Calculated properties

Within HSE06, the (11-20) facet of calcium gold arsenide (CaAuAs) [P63mc, hexagonal] (6.6-Å-thick slab) (remark: doubtful: it includes the strain energy of another functional's geometry) is found to have a surface energy of 0.6 J/m2.
The (010) facet of intermetallic Ca2NiCuSn4 [Amm2, orthorhombic] (4.4-Å-thick slab) was studied in r²SCAN+rVV10, where its surface energy equals 0.9 J/m2.
Within HSE06, the (100) surface of Ga4AlP4As [I-4m2] (5.8 Å film) is found to have a surface energy of 0.9 J/m2.
Within SevenNet-l3i5 (machine-learned potential), the (110) facet of intermetallic Sc3NiZn2 [P4/mmm, tetragonal] (4.6-Å-thick slab) is found to have a surface energy of 0.8 J/m2.
Within r²SCAN+D3(BJ), the (110) surface of Pd7Al3 [C2/m] (7.7 Å film) (remark: doubtful: it includes the strain energy of another functional's geometry) is found to have a surface energy of 2.2 J/m2.
Within HSE06, the (11-20) facet of magnesium lead tin selenide (MgPbSnSe3) [P3m1, trigonal] (8.3-Å-thick slab) is found to have a surface energy of 0.2 J/m2.
The (11-20) facet of manganese nickel fluoride (MnNiF6) [R-3, rhombohedral] (4.9-Å-thick slab) was studied in PBEsol, where its surface energy equals 0.9 J/m2.
Within PBEsol, the (10-10) surface of Y3PtPd2Sn3 [P-62m] (12.9 Å film) is found to have a surface energy of 1.4 J/m2.
The (100) surface of SrMgPdSi2 [I-4m2] (4.2 Å film) was studied in r2SCAN, where its surface energy equals 1.0 J/m2.
The (010) facet of orthorhombic GeN2Zn (6.4-Å-thick slab) was studied in vdW-DF-cx (remark: doubtful: it includes the strain energy of another functional's geometry), where its surface energy equals 2.0 J/m2.
The (10-10) facet of intermetallic ZrTiSn [P-62m, hexagonal] (12.9-Å-thick slab) was studied in HSE06 (remark: doubtful: it includes the strain energy of another functional's geometry), where its surface energy equals 2.1 J/m2.
Within BEEF-vdW, the (111) surface of Pd2P [Fm-3m] (16.3 Å film) (remark: doubtful: it includes the strain energy of another functional's geometry) is found to have a surface energy of 0.7 J/m2.